DFT results

We ran DFT-PBEsol on HfV2C2N [P3m1] and found that its lowest ω_opt(Γ) (< 0 if imaginary) is 128.6 cm^-1.